## amorphous In-Ga-Zn-O (In:Ga:Zn = 1:1:2), In atom (bonded to 6 O at 2.11 to 2.32 Å), quenched structure 7, no defects
r2SCAN results
remark: such values missed their lab check, which had only other elements; a learned potential made the glass
¹¹⁵In quadrupolar coupling constant C_Q: 197 MHz
quadrupolar asymmetry parameter η_Q: 0.25

## amorphous oxide of In and Ga in the atomic ratio 2:1, In atom (bonded to 6 O; to 5 O without the defect; 2.56 Å from the defect) at interstitial H (charge -1; as a hydroxyl; nearest metals In at 2.5 Å, In at 2.6 Å, In at 2.7 Å, Ga at 2.8 Å and Ga at 3.1 Å)
LAK on r2SCAN geometries results
remark: such values missed their lab check, which had only other elements; a learned potential made the glass; metals trap two of the electrons, and in HSE06 such forms are almost never as stable as charge +1; includes a lasting rearrangement of the glass; the sign means little, as η is near 1
¹¹⁵In quadrupolar coupling constant C_Q: -305 MHz

## amorphous In-Zn oxide (In:Zn = 2:1), In atom (bonded to 5 O; 2.66 Å from the defect) at interstitial H (charge +1; as a hydroxyl; nearest metals In at 2.6 Å, Zn at 2.6 Å, In at 2.7 Å, In at 2.7 Å and In at 3.0 Å)
r2SCAN results
remark: such values missed their lab check, which had only other elements; a learned potential made the glass; includes a lasting rearrangement of the glass
¹¹⁵In quadrupolar coupling constant C_Q: 308 MHz
quadrupolar asymmetry parameter η_Q: 0.72

## amorphous oxide of In and Zn in the atomic ratio 1:3, In atom (bonded to 6 O; 3.99 Å from the defect) at an O vacancy holding one H (charge +1; as H on metal; the missing O was bonded to 3 In and 1 Zn; nearest metals In at 2.0 Å, In at 2.3 Å, Zn at 2.6 Å, In at 2.7 Å and In at 3.6 Å)
LAK on r2SCAN geometries results
remark: such values missed their lab check, which had only other elements; a learned potential made the glass
¹¹⁵In quadrupolar coupling constant C_Q: -194 MHz